Task: estimate the rev-vdW-DF2 result for the dissociation of adsorbed CH$_3$CH(CH$_3$)CH$_3$ into adsorbed CH$_3$C(CH$_3$)CH$_3$ and H on Ru(0001).
Answer: transition-state C–H bond length for the bond being broken 1.56 angstrom, ν‡ (magnitude of the imaginary frequency, fixed slab) 911 cm-1, net Bader charge on the adsorbate in the activated complex -0.12 e and ZPE(TS) − ZPE(reactant state) -0.17 eV

Q: What does rev-vdW-DF2 give for the surface reaction CH$_3$C(O)NCH(ads) + O(ads) → CH$_3$C(O)NC(ads) + OH(ads) on Ir(111)?
A: The transition-state C–H bond length for the bond being broken is 1.33 angstrom, the length of the forming H-O bond in the transition state is 1.29 angstrom, the ν‡ (magnitude of the imaginary frequency, fixed slab) is 1467 cm-1, the net Bader charge on the adsorbate in the activated complex is -0.84 e and the ZPE(TS) − ZPE(reactant state) is -0.15 eV.

Task: estimate the rev-vdW-DF2 result for the reaction CH3CCH* → CH2CCH* + H* on Mo(110).
Answer: transition-state C–H bond length for the bond being broken 1.64 angstrom, ν‡ (magnitude of the imaginary frequency, fixed slab) 961 cm-1, net Bader charge on the adsorbate in the activated complex -1.29 e and ZPE(TS) − ZPE(reactant state) -0.16 eV